First-principles data

formula  symmetry  case  theory  remark  result
orthorhombic Ni2Si  Pnma  Ti in solid solution, rich limits set by the pure elements or spontaneous vacancies, ignoring other compounds  DFT (r2SCAN)  not checked against measurements; this route is in doubt  Q_int (equilibrium, Ni-rich, from the most stable site) 5.41 eV; Q_int (equilibrium, Si-rich, from the most stable site) 4.87 eV
amorphous InGaZnO4  -  O atom (bonded to 3 In; 2.58 Å from the defect) at an O vacancy with one H 4.0 Å away (charge -1; as H on metal; the missing O was bonded to 1 In, 1 Ga and 1 Zn; the metals nearest to the vacant site are Ga at 1.4 Å, In at 1.7 Å, Zn at 2.2 Å, Zn at 3.3 Å and In at 3.5 Å)  DFT (r2SCAN)  such values missed their lab check; a learned potential made the glass; metals trap two of the electrons, and in HSE06 such forms are almost never as stable as charge +1  ¹⁷O quadrupole coupling C_Q (eQV_zz/h) 5.33 MHz; electric field gradient asymmetry parameter 0.50